r2SCAN meta-GGA gives interstitial H at the Σ3 (111)[1-10] symmetric tilt grain boundary in diamond-cubic Si (most stable interstitial site, charge +1, one solute atom per 1.16 nm²) (remark: not checked against measurements; no finite-size charge correction) an energy change on moving the solute from an interstitial site in bulk Si to the segregation site of -0.08 eV.